crystal & symmetry & theory & remark & energy relative to the composition-weighted average of MoRh6Ga and MoCo6Ga in their P4/mmm forms [meV/atom] \\
\hline
Co4GaMoRh2 & P4/mmm & PBEsol+SOC & doubtful: it includes the strain energy of another functional's geometry & 28.26 \\